Simulation summary

Compound & Symmetry & System & Method & Remark & Result \\
\hline
zirconium disilicide & Cmcm & Cu$_{Zr}$ defect, Δμ$_{i}$ ≤ 0 and vacancy E$_{f}$ ≥ 0 as the only bounds on the rich limits, no limits from other compounds & RPBE on r2SCAN geometries & not checked against measurements & solution energy of Cu under Zr-rich conditions, relative to bulk Cu 3.20 eV; solution energy of Cu under Si-rich conditions, relative to bulk Cu 1.55 eV \\
RhF$_{6}$* → RhF$_{5}$* + F* on Rh(111) already carrying 6.0 × 10¹⁴ NH/cm² & - & slab cell with a surface area of 1.01 nm² & r2SCAN+rVV10//rev-vdW-DF2 & the same calculation in rev-vdW-DF2 missed its lab check on clean surfaces' barriers; the energy of spin polarization is rev-vdW-DF2's; the layer rearranges into a higher form than its reference, and a lower one may exist; the slab's lower magnetic state isn't used & E$_{a}$ from the adsorbed reactant 0.58 eV \\
GaMe3 adsorbed on α-quartz SiO2(0001) with 9.7 F per nm² & - & non-dissociative adsorption, θ = 0.70 nm⁻² & r2SCAN+rVV10 & - & minimum nonbonded Ga(ads)···F(surf) distance 2.53 Å \\
gas-phase silylation Ni(dmap)2 + Si2H6 → Ni(SiH3)(dmap) + SiH3OCH(CH2N(CH3)2)(CH3) & - & dmap: 1-dimethylamino-2-propoxide & transition-state theory with Eckart tunneling on PBE0-D3(BJ)//ωB97X-D3(BJ) & not checked against measurements; part of the path wasn't followed, so the barrier may be higher; needs a change of spin, so may be far slower; another path, which needs no crossing of spins, may set the rate & log10 k (k in cm³ molecule⁻¹ s⁻¹, 100 °C, triplet path, high-pressure limit) -17.4; log10 k (k in cm³ molecule⁻¹ s⁻¹, 200 °C, triplet path, high-pressure limit) -16.9; log10 k (k in cm³ molecule⁻¹ s⁻¹, 300 °C, triplet path, high-pressure limit) -16.5; log10 k (k in cm³ molecule⁻¹ s⁻¹, 400 °C, triplet path, high-pressure limit) -16.2 \\